First-principles data

[HSE06] orthorhombic intermetallic ScPtIn2(001) surface [Cmcm], slab thickness = 11.4 Å: theoretical VBM–CBM gap = 0.0 eV
[HSEsol] rhombohedral H3OBr [R3m], free-standing 2D crystal, 2-layer-thick film: theoretical VBM–CBM gap = 5.7 eV
[HSE06] Pb2HgO2Cl2 [C2/m], (010) surface, 7.8 Å film: theoretical VBM–CBM gap = 3.7 eV
[HSE06] monoclinic RaBiSbO6 [C2]: theoretical VBM–CBM gap = 3.1 eV
[HISS] Cs2Ga2As2O, (110) film, about 8 Å thick (on the ordered crystal's own axes), with Tl for the outermost Cs: theoretical VBM–CBM gap = 2.2 eV
[BLYP] rhombohedral strontium platinum oxide (SrPtO3) [R-3]: theoretical VBM–CBM gap = 1.5 eV
[HSE06] MgAu3Zn4 [C2/m], (010) surface, 7.3 Å film: theoretical VBM–CBM gap = 0.0 eV
[HISS] rhombohedral CaYSeS(11-20) surface [R3m], slab thickness = 4.0 Å: theoretical VBM–CBM gap = 0.0 eV
[HSE06] intermetallic ScAgGa, (100)-cut slab, ~9 Å slab cut parallel to {11-20} of the hexagonal parent structure, with Pd occupying the outermost Ag sites: theoretical VBM–CBM gap = 0.0 eV
[r2SCAN] triclinic intermetallic Zr8OsRu [P-1]: theoretical VBM–CBM gap = 0.0 eV
[PBEsol] K2Ag2GeSe4 [Fddd]: theoretical VBM–CBM gap = 0.9 eV [experiment: K2Ag2GeSe4 (orthorhombic): band gap 2.0 eV]
[HSE12s] SrCaMgPBi [Cmc21]: theoretical VBM–CBM gap = 1.2 eV
[HSE06] cubic intermetallic HfIrSn(110) surface [F-43m], slab thickness = 11.1 Å: theoretical VBM–CBM gap = 0.0 eV
[r2SCAN] monoclinic calcium aluminum germanide (Ca3Al2Ge4) [C2/m], (110) facet, slab thickness = 15.4 Å: theoretical VBM–CBM gap = 0.0 eV
[TM] orthorhombic hafnium titanium gold nitride (HfTiAuN) [Cmcm], (001) facet, slab thickness = 6.4 Å: theoretical VBM–CBM gap = 0.0 eV
[HSE06] orthorhombic magnesium zirconate [Pnma]: theoretical VBM–CBM gap = 5.7 eV
[HSE06] tetragonal Zn2PAt(110) surface [I-42d], slab thickness = 4.2 Å: theoretical VBM–CBM gap = 3.1 eV
[HSE06] intermetallic YPdNiIn, (110)-cut slab, ≈9-Å-thick layer: theoretical VBM–CBM gap = 0.0 eV
[HSE03] hexagonal scandium niobium boride (Sc2NbB6) [P6/mmm]: theoretical VBM–CBM gap = 0.0 eV
[PBEsol] cubic magnesium copper phosphide (MgCuP) [F-43m]: theoretical VBM–CBM gap = 0.8 eV
[HSE06] monoclinic potassium mercury telluride (K2HgTe2) [C2/m], (010) facet, slab thickness = 7.0 Å: theoretical VBM–CBM gap = 2.7 eV
[HSE12+SOC] orthorhombic platinum zinc lead antimonide (Pt3ZnPbSb) [Amm2]: theoretical VBM–CBM gap = 0.0 eV
[HSE06] tetragonal intermetallic Nb4W5Mo [P4/mmm]: theoretical VBM–CBM gap = 0.0 eV
[r2SCAN] ScPtNiSn [F-43m]: theoretical VBM–CBM gap = 0.0 eV
[HSE06] tetragonal intermetallic FeCu2Al4(101) surface [I4/mmm], slab thickness = 7.6 Å: theoretical VBM–CBM gap = 0.0 eV
[r2SCAN+rVV10] cubic intermetallic YAg2Al [Fm-3m]: theoretical VBM–CBM gap = 0.0 eV
[PBEsol+DMFT] orthorhombic intermetallic HfZr5FeNi [Fmm2]: theoretical VBM–CBM gap = 0.0 eV
[GW (G0W0 from HSE06)] monoclinic Ag2In2S3O [Pm]: theoretical VBM–CBM gap = 1.8 eV
[HSE06] tetragonal niobium germanide (Nb3Ge2) [P4/mbm]: theoretical VBM–CBM gap = 0.0 eV
[HSE06] orthorhombic strontium gold silver germanide (SrAu2AgGe) [Imm2], (100) facet, slab thickness = 8.8 Å: theoretical VBM–CBM gap = 0.0 eV
[TM] rhombohedral vanadium tin selenide (VSn2Se6) [R-3], free-standing 2D crystal, 2-layer-thick film (remark: not the ground state; doubtful): theoretical VBM–CBM gap = 0.0 eV
[vdW-DF-cx] Ti3Se3S2Te [Cm]: theoretical VBM–CBM gap = 0.0 eV